DFT results

Q: What does DLPNO-CCSD(T)/CBS//B3LYP-D4 plus ωB97M-V/SMD solvation give for the transformation of Ge(OH)3(OGeF(OH)2) into GeF(OH)2(OOH) and Ge(OH)4 by reaction with H2O2 under aqueous conditions (1 mol dm⁻³ in pure water, undissociated forms, no explicit solvent) (remark: checked against only a few measurements)?
A: The Gibbs free energy of reaction at 25 °C is 17.9 kJ mol⁻¹.

Task: estimate the ωB97M-V/SMD//B3LYP-D4 result for the transformation of Si(OH)3(OSiF(OH)2) into SiF(OH)2(ONH2) and Si(OH)4 by reaction with NH2OH under aqueous conditions (1 mol dm⁻³ in pure water, undissociated forms, no explicit solvent) (remark: checked against only a few measurements).
Answer: Gibbs free energy of reaction at 25 °C 17.3 kJ mol⁻¹ and ΔE_rxn (electronic) 21.6 kJ mol⁻¹

Q: What does ωB97M-V/SMD//B3LYP-D4 give for the reaction in water from reactants H3PO4 and Si(OH)(NHSiH3)3 to products SiH3(NH2) and Si(OH)(NHSiH3)2(OP(O)(OH)2) (1 mol dm⁻³ in pure water, undissociated forms, no explicit solvent) (remark: checked against only a few measurements)?
A: The Gibbs free energy of reaction at 25 °C is -39.9 kJ mol⁻¹ and the ΔE_rxn (electronic) is -42.2 kJ mol⁻¹.

Q: What does r2SCAN-D4/SMD//B3LYP-D4 give for the reaction Si(NH2)(SiH3)2(NHSiH3) + H2O → SiH3(NH2) + Si(OH)(NH2)(SiH3)2 in aqueous solution (1 mol dm⁻³ in pure water, undissociated forms, no explicit solvent) (remark: checked against only a few measurements)?
A: The Gibbs free energy of reaction at 25 °C is -38.2 kJ mol⁻¹.

Task: estimate the r2SCAN-D4/SMD//B3LYP-D4 result for the aqueous reaction HF + GeCl2(OH)(OGeH3) → GeH3(OH) + GeFCl2(OH) (undissociated molecules at 1 mol/L in pure water, no explicit solvent) (remark: checked against only a few measurements; the continuum hydrates HF too weakly).
Answer: Gibbs free energy of reaction at 25 °C -13.7 kJ mol⁻¹

Task: estimate the PBE0-D3(BJ)/SMD//B3LYP-D4 result for the transformation of Si(OH)3(OAs(OH)2) into As(OH)3 and SiF(OH)3 by reaction with HF under aqueous conditions (1 mol dm⁻³ in pure water, undissociated forms, no explicit solvent) (remark: checked against only a few measurements; the continuum hydrates HF too weakly).
Answer: Gibbs free energy of reaction at 25 °C -40.8 kJ mol⁻¹

Task: estimate the r2SCAN-D4/SMD//B3LYP-D4 result for the reaction CH3C(O)OOH + Si(OH)2(SiH3)2 → CH3COOH + Si(OH)2(SiH3)(OSiH3) in aqueous solution (1 mol dm⁻³ in pure water, undissociated forms, no explicit solvent) (remark: checked against only a few measurements).
Answer: Gibbs free energy of reaction at 25 °C -528.8 kJ mol⁻¹

Q: What does LC-ωPBE-D3(BJ)/SMD//B3LYP-D4 give for the reaction HF + SiHF2(SiH3) → SiHF3 + SiH4 in aqueous solution (1 mol dm⁻³ in pure water, undissociated forms, no explicit solvent) (remark: checked against only a few measurements; the continuum hydrates HF too weakly)?
A: The Gibbs free energy of reaction at 25 °C is -141.0 kJ mol⁻¹.

Task: estimate the DLPNO-CCSD(T)/CBS//B3LYP-D4 plus ωB97M-V/SMD solvation result for the transformation of Zr(OH)3(OSi(OH)3) into SiF(OH)3 and Zr(OH)4 by reaction with HF under aqueous conditions (1 mol dm⁻³ in pure water, undissociated forms, no explicit solvent) (remark: checked against only a few measurements; the continuum hydrates HF too weakly).
Answer: Gibbs free energy of reaction at 25 °C -19.3 kJ mol⁻¹

Q: What does ωB97M-V/SMD//B3LYP-D4 give for the reaction H2O + GeHF2(SiH3) → GeHF2(OH) + SiH4 in aqueous solution (1 mol dm⁻³ in pure water, undissociated forms, no explicit solvent) (remark: checked against only a few measurements)?
A: The Gibbs free energy of reaction at 25 °C is -33.4 kJ mol⁻¹ and the ΔE_rxn (electronic) is -16.5 kJ mol⁻¹.

Q: What does ωB97M-V/C-PCM//B3LYP-D4 give for the reaction CH3C(O)OOH + GeH2(OH)(SnH3) → CH3COOH + GeH2(OH)(OSnH3) in aqueous solution (1 mol dm⁻³ in pure water, undissociated forms, no explicit solvent) (remark: checked against only a few measurements)?
A: The Gibbs free energy of reaction at 25 °C is -354.5 kJ mol⁻¹.

Task: estimate the DLPNO-CCSD(T)/CBS//B3LYP-D4 plus ωB97M-V/SMD solvation result for the reaction HF + Ge(OH)3(SGeH3) → GeF(OH)3 + SH(GeH3) in aqueous solution (1 mol dm⁻³ in pure water, undissociated forms, no explicit solvent) (remark: checked against only a few measurements; the continuum hydrates HF too weakly).
Answer: Gibbs free energy of reaction at 25 °C -15.1 kJ mol⁻¹

Task: estimate the r2SCAN-D4/SMD//B3LYP-D4 result for the reaction H2O + SiH2(OSiH3)2 → SiH2(OH)(OSiH3) + SiH3(OH) in aqueous solution (1 mol dm⁻³ in pure water, undissociated forms, no explicit solvent) (remark: checked against only a few measurements).
Answer: Gibbs free energy of reaction at 25 °C 2.9 kJ mol⁻¹

Task: estimate the DLPNO-CCSD(T)/CBS//B3LYP-D4 plus ωB97M-V/SMD solvation result for the aqueous reaction CH3C(O)OOH + Si(SiH3)3(OSiH3) → CH3COOH + Si(SiH3)2(OSiH3)2 (undissociated molecules at 1 mol/L in pure water, no explicit solvent) (remark: checked against only a few measurements).
Answer: Gibbs free energy of reaction at 25 °C -526.3 kJ mol⁻¹

Task: estimate the r2SCAN-D4/SMD//B3LYP-D4 result for the reaction HF + GeH(OH)2(GeH3) → GeH4 + GeHF(OH)2 in aqueous solution (1 mol dm⁻³ in pure water, undissociated forms, no explicit solvent) (remark: checked against only a few measurements; the continuum hydrates HF too weakly).
Answer: Gibbs free energy of reaction at 25 °C -51.2 kJ mol⁻¹

Task: estimate the LC-ωPBE-D3(BJ)/SMD//B3LYP-D4 result for the transformation of Hf(NH2)3(NHHf(NH2)3) into Hf(NH2)4 and Hf(OH)(NH2)3 by reaction with H2O under aqueous conditions (1 mol dm⁻³ in pure water, undissociated forms, no explicit solvent) (remark: checked against only a few measurements).
Answer: Gibbs free energy of reaction at 25 °C -58.3 kJ mol⁻¹

Task: estimate the LC-ωPBE-D3(BJ)/SMD//B3LYP-D4 result for the aqueous reaction H3PO4 + Al(OH)2(OAl(OH)2(H2O))(H2O) → P(O)(OH)2(OAl(OH)2(H2O)) + Al(OH)3(H2O) (undissociated molecules at 1 mol/L in pure water, no explicit solvent) (remark: checked against only a few measurements).
Answer: Gibbs free energy of reaction at 25 °C 0.0 kJ mol⁻¹

Q: What does ωB97M-V/C-PCM//B3LYP-D4 give for the reaction H2O2 + Si(OH)3(SiH2OH) → H2O + Si(OH)3(OSiH2OH) in aqueous solution (1 mol dm⁻³ in pure water, undissociated forms, no explicit solvent) (remark: checked against only a few measurements)?
A: The Gibbs free energy of reaction at 25 °C is -584.8 kJ mol⁻¹.

Task: estimate the PBE0-D3(BJ)/SMD//B3LYP-D4 result for the aqueous reaction CH3C(O)OOH + GeH(GeH3)3 → CH3COOH + GeH(GeH3)2(OGeH3) (undissociated molecules at 1 mol/L in pure water, no explicit solvent) (remark: checked against only a few measurements).
Answer: Gibbs free energy of reaction at 25 °C -320.1 kJ mol⁻¹

Q: What does DLPNO-CCSD(T)/CBS//B3LYP-D4 plus ωB97M-V/SMD solvation give for the reaction H2O2 + SiH2(OH)(SiH3) → H2O + SiH2(OH)(OSiH3) in aqueous solution (1 mol dm⁻³ in pure water, undissociated forms, no explicit solvent) (remark: checked against only a few measurements)?
A: The Gibbs free energy of reaction at 25 °C is -546.7 kJ mol⁻¹.

Q: What does r2SCAN-D4/SMD//B3LYP-D4 give for the reaction HF + SiH(GeH3)(SiH3)2 → SiHF(SiH3)2 + GeH4 in aqueous solution (1 mol dm⁻³ in pure water, undissociated forms, no explicit solvent) (remark: checked against only a few measurements; the continuum hydrates HF too weakly)?
A: The Gibbs free energy of reaction at 25 °C is -73.2 kJ mol⁻¹.

Task: estimate the ωB97M-V/SMD//B3LYP-D4 result for the reaction H2O2 + SiH2(OH)(AsH2) → H2O + SiH2(OH)(OAsH2) in aqueous solution (1 mol dm⁻³ in pure water, undissociated forms, no explicit solvent) (remark: checked against only a few measurements).
Answer: Gibbs free energy of reaction at 25 °C -388.3 kJ mol⁻¹ and ΔE_rxn (electronic) -403.8 kJ mol⁻¹

Task: estimate the LC-ωPBE-D3(BJ)/SMD//B3LYP-D4 result for the transformation of SiF3(OAs(OH)2) into SiF4 and As(OH)3 by reaction with HF under aqueous conditions (1 mol dm⁻³ in pure water, undissociated forms, no explicit solvent) (remark: checked against only a few measurements; the continuum hydrates HF too weakly).
Answer: Gibbs free energy of reaction at 25 °C -12.7 kJ mol⁻¹

Task: estimate the ωB97M-V/SMD//B3LYP-D4 result for the aqueous reaction HF + H16OSi10 (SMILES O[SiH]1[SiH]2[SiH2][SiH]3[SiH2][SiH]([SiH2]2)[SiH2][SiH]1[SiH2]3) → H15FOSi10 (SMILES O[Si]1(F)[SiH]2[SiH2][SiH]3[SiH2][SiH]([SiH2]2)[SiH2][SiH]1[SiH2]3) + H2 (1 mol dm⁻³ in pure water, undissociated forms, no explicit solvent) (remark: checked against only a few measurements; the continuum hydrates HF too weakly).
Answer: Gibbs free energy of reaction at 25 °C -106.8 kJ mol⁻¹ and ΔE_rxn (electronic) -104.2 kJ mol⁻¹

Q: What does ωB97M-V/SMD//B3LYP-D4 give for the aqueous reaction H9FN6Si4 (SMILES F[Si]12N[SiH]3N[SiH](N[SiH](N3)N1)N2) + H2O → H11FN6OSi4 (SMILES N[SiH]1N[SiH]2N[SiH](N1)N[Si](O)(F)N2) (1 mol dm⁻³ in pure water, undissociated forms, no explicit solvent) (remark: checked against only a few measurements)?
A: The Gibbs free energy of reaction at 25 °C is -88.1 kJ mol⁻¹ and the ΔE_rxn (electronic) is -118.8 kJ mol⁻¹.

Q: What does PBE0-D3(BJ)/SMD//B3LYP-D4 give for the reaction HCl + GeF3(OSiH3) → SiH3(OH) + GeF3Cl in aqueous solution (1 mol dm⁻³ in pure water, undissociated forms, no explicit solvent) (remark: checked against only a few measurements)?
A: The Gibbs free energy of reaction at 25 °C is -21.0 kJ mol⁻¹.

Q: What does LC-ωPBE-D3(BJ)/SMD//B3LYP-D4 give for the aqueous reaction Si(CH3)2(OCH3)(CH2OC(O)(C(CH3)(=CH2))) + H2O → Si(OH)(CH3)2(CH2OC(O)(C(CH3)(=CH2))) + CH3OH (undissociated molecules at 1 mol/L in pure water, no explicit solvent) (remark: checked against only a few measurements)?
A: The Gibbs free energy of reaction at 25 °C is -10.3 kJ mol⁻¹.

Q: What does r2SCAN-D4/SMD//B3LYP-D4 give for the reaction HCl + InCl2(PH2)(H2O) → PH3 + InCl3(H2O) in aqueous solution (1 mol dm⁻³ in pure water, undissociated forms, no explicit solvent) (remark: checked against only a few measurements)?
A: The Gibbs free energy of reaction at 25 °C is -47.2 kJ mol⁻¹.

Q: What does LC-ωPBE-D3(BJ)/SMD//B3LYP-D4 give for the reaction HF + SiH(OH)(SiH3)(OSiH3) → SiF(OH)(SiH3)(OSiH3) + H2 in aqueous solution (1 mol dm⁻³ in pure water, undissociated forms, no explicit solvent) (remark: checked against only a few measurements; the continuum hydrates HF too weakly)?
A: The Gibbs free energy of reaction at 25 °C is -120.7 kJ mol⁻¹.

Q: What does DLPNO-CCSD(T)/CBS//B3LYP-D4 plus ωB97M-V/SMD solvation give for the aqueous reaction H2O2 + Zn(OH)(OGa(OH)2(H2O))(H2O)2 → Ga(OH)2(OOH)(H2O) + Zn(OH)2(H2O)2 (undissociated molecules at 1 mol/L in pure water, no explicit solvent) (remark: checked against only a few measurements)?
A: The Gibbs free energy of reaction at 25 °C is 69.3 kJ mol⁻¹.

Task: estimate the r2SCAN-D4/SMD//B3LYP-D4 result for the aqueous reaction H2O + H6O10Si6 (SMILES O[Si]12O[SiH]3O[SiH]4O[SiH](O3)O[SiH](O[SiH](O4)O1)O2) → H8O11Si6 (SMILES O[SiH]1O[SiH]2O[SiH](O1)O[SiH]1O[SiH](O2)O[Si](O)(O)O1) (1 mol dm⁻³ in pure water, undissociated forms, no explicit solvent) (remark: checked against only a few measurements).
Answer: Gibbs free energy of reaction at 25 °C 8.2 kJ mol⁻¹

Q: What does r2SCAN-D4/SMD//B3LYP-D4 give for the aqueous reaction HF + Zr(OH)3(OHf(OH)3) → HfF(OH)3 + Zr(OH)4 (undissociated molecules at 1 mol/L in pure water, no explicit solvent) (remark: checked against only a few measurements; the continuum hydrates HF too weakly)?
A: The Gibbs free energy of reaction at 25 °C is -51.0 kJ mol⁻¹.